Simulation summary

Compound & Symmetry & System & Functional & Remark & Result \\
\hline
amorphous indium gallium oxide (1:1 In:Ga) with one O replaced by F & - & site average & DD-PBE0 + transition-state theory with r²SCAN prefactors & a learned potential made the glass; not checked against measurements; a lower hop is often missed; one hop doesn't show how mobile it is & log10 of the lowest-barrier hop's rate per second (charge +1, F moves to another place, at 100 °C) -4.0; log10 of the lowest-barrier hop's rate per second (charge +1, F moves to another place, at 250 °C) 0.8; log10 of the lowest-barrier hop's rate per second (charge +1, F moves to another place, at 400 °C) 3.5 \\
Ni at the Rh(111)/TiN(111) coincidence interface with N-terminated TiN & - & areal solute density 1/1.00 nm⁻², commensurate 16:13 surface cells, θ = 13.9°, ε(TiN) = -0.4%, -0.4% & r²SCAN & not checked against measurements; an idealized interface, with no sites tried inside the TiN & segregation energy from a substitutional site in bulk Rh (negative if bound) (most stable site) -0.42 eV \\
Pb-for-Se substitution in a freestanding 2H-phase MoSe$_2$ monolayer & - & - & r²SCAN+rVV10 + SOC & such values missed their lab check & transition level above valence band (-1/-2) 1.96 eV; transition level below conduction band (-1/-2) -0.50 eV; transition level relative to the vacuum level (-1/-2) -3.52 eV \\
hexagonal GeO$_2$ & - & Zr$_{i}$ migration, path: the lowest for long-range travel along one line, charge +4 & PBEsol & not checked against measurements & migration barrier 0.92 eV \\
PH$_3$ adsorption on SH- and H-covered Ge(100)-2×1, one SH and one H per dimer, all SH on the same side of the row & - & molecular adsorbate, areal density 0.78 nm⁻² & HSE06-D3//r²SCAN+rVV10 & not checked against measurements & adsorption energy (negative if bound) -0.31 eV \\
hexagonal TaN & P$\bar{6}$m2 & (10$\bar{1}$0) cleavage through a layer of substitutional P on N sites, WC prototype, P coverage 2.95 nm⁻², i.e. 1 P per 4 primitive in-plane cells, charge-neutral supercell, cut through an interplanar gap of 1.70 Å, one face N-terminated and the other Ta-terminated & RPBE on rescaled r²SCAN geometries & not checked against measurements; may be of another magnetic state; the guest affects this cut only indirectly & change in the rigid work of separation per P atom (from the pure crystal's) -0.88 eV; peak traction (in rigid separation, estimated at r2SCAN's peak opening) 52.2 GPa; relative change in the peak traction (from the pure crystal's, estimated at r2SCAN's peak opening) -5.6 % \\
a-GaZnO (Ga:Zn = 5:1) & - & Ga atom (with a share of the trapped electrons; neighbours O at 1.85, 1.91 and 1.97 Å; nearest metal Ga at 2.40 Å; 1.56 Å from the defect) at an O vacancy with one H 2.2 Å away (charge -1; as H on metal; the missing O was bonded to 2 Ga and 1 Zn; the metals nearest to the vacant site are Ga at 1.4 Å, Ga at 1.6 Å, Zn at 2.4 Å, Ga at 2.7 Å and Zn at 3.1 Å) & HSE06 ΔSCF on r²SCAN geometries & not checked against measurements; a learned potential made the glass; metals trap two of the electrons; without the cell's charged background, about 0.2 eV higher per unit of positive charge & core-level Ga 2p binding-energy shift (relative to its element's mean in the defect-free film) -0.56 eV \\
rutile SnO$_2$ & P4$_2$/mnm & Os on the Sn site, M$_{tot}$ = 2 μ_B at q = +2, M$_{tot}$ = 3 μ_B at q = +1, metastable state at q = +2 & HISS & from an extrapolated curve; such barriers missed their lab check, and real ones can be far lower & classical capture barrier from the configuration-coordinate curves (hole capture at charge +1) 0.00 eV \\
amorphous In-Ga-Zn oxide (In:Ga:Zn = 1:3:6) & - & H atom (neighbours Zn at 1.66 Å (which has 3 O), Zn at 1.76 Å (3 O); nearest O at 2.67 and 2.84 Å) at an O vacancy holding one H (charge 0; as H on metal; the missing O was bonded to 1 Ga and 3 Zn; nearest metals Zn at 1.8 Å, Zn at 2.0 Å, Ga at 2.2 Å, Zn at 2.5 Å and Zn at 3.2 Å) & r²SCAN & not checked against measurements; a learned potential made the glass; this form is never the stable one in HSE06 & isotropic ¹H hyperfine coupling 65.3 MHz; principal ¹H hyperfine value (smallest in size) 61.8 MHz; principal ¹H hyperfine value (middle in size) 62.1 MHz; principal ¹H hyperfine value (largest in size) 72.0 MHz \\
cubic ScAl$_3$ & Pm$\bar{3}$m & free-standing [100] NW (diameter 2.53 nm), 120-atom Al$_{90}$Sc$_{30}$ repeat unit & r²SCAN & - & density of states at the Fermi level 0.315 states/(eV atom) \\
bare (110) surface of NiAl & - & ordered monolayer of the sulfonic acid C6H6O3S (R-SO3H → RSO3* + ½ H2, R = phenyl), 4.33 molecules/nm², 2 per cell & BEEF-vdW on rev-vdW-DF2 geometries & not checked against measurements & reaction energy per molecule (from the uncoated surface and the gas, negative if favourable) -1.45 eV; work function of the uncoated surface 4.89 eV \\
a-GaZnO (Ga:Zn = 2:1) & - & O atom (bonded to 3 Ga; 3.00 Å from the defect) at interstitial H (charge +1; as a hydroxyl; nearest metals Ga at 2.4 Å, Zn at 2.5 Å, Zn at 2.6 Å, Ga at 2.7 Å and Ga at 3.0 Å) & r²SCAN & such values missed their lab check; a learned potential made the glass; includes a lasting rearrangement of the glass & quadrupole coupling C_Q of ¹⁷O 3.92 MHz; field-gradient asymmetry η 0.21 \\
a-GaZnO (Ga:Zn = 1:5) & - & O atom (bonded to 1 Ga and 2 Zn; to 1 Ga and 3 Zn without the defect; 3.16 Å from the defect) at an O vacancy holding one H (charge -1; as H on metal; the missing O was bonded to 2 Ga and 1 Zn; nearest metals Ga at 1.6 Å, Zn at 2.0 Å, Ga at 2.9 Å, Zn at 3.0 Å and Zn at 3.3 Å) & r²SCAN & such values missed their lab check; a learned potential made the glass; metals trap two of the electrons, and in HSE06 such forms are almost never as stable as charge +1 & quadrupole coupling C_Q of ¹⁷O -3.03 MHz; field-gradient asymmetry η 0.56 \\
amorphous HfO2 on monolayer WS2 & - & Hf atom (bonded to 5 O at 1.93 to 2.12 Å; 2.5 Å from the defect's centre; 2.0 Å into the amorphous HfO2 from the interface) at an O vacancy (charge +2; 2.1 Å into the amorphous HfO2 from the interface) in a stack & PBEsol ΔSCF on HSE06+D3(BJ) geometries & atoms' shifts narrowly missed their lab check; one small model of the interface; includes a wider rearrangement of the stack; the frozen core made Hf's shifts 21% too large in test molecules & core-level Hf 4f binding-energy shift (relative to the mean line inside the amorphous HfO2 without the defect) 0.24 eV; initial-state part of the Hf 4f shift (relative to the mean line inside the amorphous HfO2 without the defect) 0.19 eV; final-state (screening) part of the Hf 4f shift (relative to the mean line inside the amorphous HfO2 without the defect) 0.05 eV \\
additional Ar atom in a-Ti$_{35}$Si$_{22}$N$_{43}$ & - & in one cell, at the most stable site, with nearby atoms Ti 2.83, N 2.90, N 2.91, N 3.03, Ti 3.15, N 3.21, Si 3.25, Ti 3.46 Å away & r²SCAN & a learned potential made the glass & vibrational frequency of Ar in the fixed host (lowest of three modes) 57 cm⁻¹; vibrational frequency of Ar in the fixed host (middle of three modes) 139 cm⁻¹; vibrational frequency of Ar in the fixed host (highest of three modes) 180 cm⁻¹ \\
amorphous mixed oxide of indium, gallium and zinc in the atomic proportions 1:4:1 & - & Ga atom (bonded to 5 O; 2.45 Å from the defect) at interstitial H (charge -1; as a hydroxyl; nearest metals Ga at 2.4 Å, Ga at 2.5 Å, In at 2.5 Å, Ga at 3.3 Å and Ga at 3.5 Å) & LAK on r²SCAN geometries & such values missed their lab check; a learned potential made the glass; the structure isn't a minimum in HSE06; metals trap two of the electrons, and in HSE06 such forms are almost never as stable as charge +1; includes a lasting rearrangement of the glass & quadrupole coupling C_Q of ⁷¹Ga 16.7 MHz \\
substitutional Ni on the Si site 0.5 Å below the Si/Ti-terminated C54-TiSi$_2$(131) surface & - & shortest axis a, longest axis c, nickel relaxes out of the lattice site & rev-vdW-DF2 & metastable, as a structure with a displaced host atom lies lower & height of Ni above the clean surface's top atoms -0.53 Å; displacement of Ni from the lattice site 1.29 Å; distance from Ni to the nearest Si 2.20 Å; distance from Ni to the nearest Ti 2.55 Å; Bader charge of Ni -0.87 e; largest displacement of a host atom 0.39 Å \\
wurtzite BeO & P6$_3$mc & H interstitial complexed with B on the Be site, lowest-energy structure taken separately for each charge & r²SCAN & the pair may not be bound; not checked against measurements & relaxation volume (charge +2, Fermi level at the valence band top) 3.5 Å³; relaxation volume (charge +2, Fermi level at the conduction band bottom) 19.3 Å³; slope of the formation energy with tensile biaxial strain in the (001) plane (charge +2, Fermi level at the valence band top) 54 meV/%; slope of the formation energy with tensile strain under uniaxial stress along [100] (charge +2, Fermi level at the valence band top, minimum over orientations) 18 meV/%; slope of the formation energy with tensile strain under uniaxial stress along [100] (charge +2, Fermi level at the valence band top, maximum over orientations) 25 meV/% \\
amorphous phase of GeSe & - & one H2 molecule, at one cell's bottleneck, in a ring of 9 Ge and 4 Se atoms, centred 1.87 Å from the nearest atom of the undisturbed glass, closest contact H to Se 2.27 Å & r²SCAN+rVV10 & not checked against measurements; a learned potential made the glass & barrier to permeation (highest point of the easiest path through the glass, relative to the free gas) 0.73 eV; barrier to diffusion (highest point of the easiest path through the glass, relative to the lowest site) 0.59 eV; zero-point correction to the barrier to permeation 0.10 eV \\
C on O's site with added H near the interface of amorphous Al2O3 on amorphous InGaZn4O7 & - & 0.3 Å into the amorphous Al2O3 from interface 1 & HSE06 & one site in one model; includes a wider rearrangement of the stack; this method missed its lab check & transition level above valence band of amorphous InGaZn4O7 (+3/+1) 2.33 eV \\
reduced-density amorphous InGaZnO$_4$ (ρ = 5.53 g cm⁻³) & - & In atom (bonded to 5 O; 3.33 Å from the defect) at interstitial H (charge +1; as a hydroxyl; nearest metals In at 2.7 Å, In at 2.8 Å, In at 3.0 Å, Ga at 3.2 Å and Ga at 3.3 Å) & HSE06 on r²SCAN geometries & such values missed their lab check, which had only other elements; a learned potential made the glass; includes a lasting rearrangement of the glass & quadrupole coupling C_Q of ¹¹⁵In -234 MHz \\
hydrogen diffusion along the Σ5 (210)[001] symmetric tilt grain boundary in fcc aluminum & - & - & RPBE & the same calculation in r2SCAN missed its lab check & segregation energy from its most stable site in bulk Al (negative if bound) -0.28 eV \\
bare Mo(110) surface & - & band of the N-N stretch of NH2 bonded to Mo and N (mixed with the skeletal bend at Mo bonded to 10 Mo and N; one mode per cell) at the reacting site after the step N2H4 → NHNH2* + H* (N2H4 dissociates at a bond to H), cell area 1.1 nm² & r²SCAN+rVV10 & the product may have lower forms & mean length of the stretching bonds 1.452 Å; Cartesian force constant between the bond's two atoms (along the bond) 16.4 eV/Å²; share of the named motion in the band 70 % \\
a bilayer of H-WSTe (S-W-Te from the bottom) on H-WSTe (Te-W-S from the bottom) sliding from AbA BaB to AbA CbC stacking & - & sites lettered from the bottom, anions in capitals & rev-vdW-DF2 & not checked against measurements; sensitive to the choice of valence shells & interlayer binding energy (in AbA CbC stacking) 22.24 meV/Å²; sliding barrier (out of AbA CbC stacking) 17.52 meV per unit cell; sliding barrier per area (out of AbA CbC stacking) 1.806 meV/Å²; sliding barrier (out of AbA BaB stacking) 14.27 meV per unit cell; peak interlayer shear stress (out of AbA CbC stacking) 489 MPa \\
interstitial H near the interface of Al2O3 on Al0.25Ga0.75N(0001) & - & 5.0 Å into the Al0.25Ga0.75N from interface 2, the N face, (000-1), of Al0.25Ga0.75N against Al2O3, bonded to 1 N at charge +1, bonded to 2 Al + 1 Ga at charge -1 & r²SCAN & one site in one model; one charge is only metastable; the same calculation in HSE06 missed its lab check & transition level above valence band of Al0.25Ga0.75N (+1/0) 3.70 eV \\
amorphous mixed oxide of indium, gallium and zinc in the atomic proportions 2:1:1 & - & O atom (bonded to 1 In, 1 Ga and 2 Zn at 1.88 to 2.23 Å), undefected host, quenched structure no. 8 & LAK on r²SCAN geometries & such values missed their lab check; a learned potential made the glass & quadrupole coupling C_Q of ¹⁷O 3.85 MHz \\
AlN (10$\bar{1}$0) bearing one F on every topmost Al atom and one H on every topmost N atom & - & recoil ejection of H from the surface, T = 0 K, cell area A = 0.93 nm², outward recoil ⊥ surface, H bound to 1 surface N, height −0.64 Å relative to the topmost atom & HSE06 on r²SCAN geometries & not checked against measurements & frozen-atom removal energy (to take neutral H far away with every atom frozen) 5.25 eV \\
the reaction SiFI2* → SiI2* + F* on Si-terminated Mo5Si3(110) & - & - & RPBE//rev-vdW-DF2 & not checked against measurements & reaction energy (each species adsorbed separately) -0.48 eV \\
CH$_2$CCHC/Ir(100) & - & - & RPBE//rev-vdW-DF2 & the same calculation in rev-vdW-DF2 missed its lab check & formation energy (against CH4(g) and H2(g)) 4.98 eV \\
[Sn(C$_6$H$_4$O$_7$)(H$_2$O)]²⁻(aq) & - & distorted seesaw, singlet, ligand bound by 1 alcohol O and 2 carboxyl O; ligand, in any protonation state: citrate & B3LYP-D4/C-PCM with no outer waters & - & bond length from Sn to the ligand's alcohol O 2.078 Å; shortest bond length from Sn to the ligand's carboxyl O 2.198 Å; longest bond length from Sn to the ligand's carboxyl O 2.322 Å; bond length from Sn to water 2.710 Å \\
GaN & - & Mn on the Ga site complexed with B on the Ga site, charge +2, spin 1, about Cs symmetry, nucleus: Ga with 4 N at 1.94 to 2.02 Å, 3.18 Å from the atom with the most spin, mean of 2 alike & DD-PBE0 on HSE06 geometries & the isotropic part lacks core polarization & isotropic ⁶⁹Ga hyperfine coupling a 23.8 MHz; axial ⁶⁹Ga hyperfine coupling b (A∥ = a + 2b) 1.70 MHz \\
Ta substituting for Si at the coincidence interface of Si-terminated CoSi2(111) with Ta-terminated WC-type TaN(0001) & - & one solute atom per 0.86 nm², matched at 7:12 surface cells, rotated by 10.9°, TaN strained by -2.2% and -2.2% & PBEsol & not checked against measurements; an idealized interface, with no sites tried inside the TaN & segregation energy from a substitutional site in bulk CoSi2 (negative if bound) (most stable site) -0.57 eV \\